Calculations on an N atom (in Cl2H3N2Si; bonded to H, N and Si) of the adsorbed product of the step N-SiCl3* + N2H4 → N-SiCl2(NHNH2)* + HCl (earlier: SiCl4 binds at N-H and loses Cl as HCl) on β-Si3N4 (0001) facet functionalized with NH2 at 6.0/nm² and NH at 6.0/nm² (adsorbate coverage of 0.67 per nm²) with r2SCAN+rVV10 (remark: the product may have lower forms) yield an internuclear distance of the nitrogen-hydrogen bond of 1.01 Å, a d(N–N) of 1.42 Å, an internuclear distance of the nitrogen-silicon bond of 1.70 Å and a vertical offset Δz from the highest non-H atom of the pre-adsorption surface of 2.2 Å.